Calculated properties

| crystal | symmetry | system | theory | result |
|---|---|---|---|---|
| tetragonal BaTiN2 | I-42d | - | r2SCAN+SOC | formation energy -1.47 eV/atom |
| TeSeO6 | R-3 | +1.2% uniaxial strain along [0001] | r2SCAN meta-GGA | lattice constant a 4.764 Å; lattice constant c 12.79 Å; density 5.996 g/cm³; mean distance to the nearest neighbour 1.816 Å; shortest distance from O to its first shell of neighbours 1.799 Å; longest distance from O to its first shell of neighbours 1.935 Å |